Computed values

According to HSE06 hybrid DFT, Ga on Ge's site next to P on Ge's site in diamond-cubic Ge (Fd-3m) (at the measured lattice, charge 0, C3v symmetry, local vibrational mode: the 2nd highest of 2) has an ω_harm (64-site cell, 1 k-point) of 346 cm⁻¹.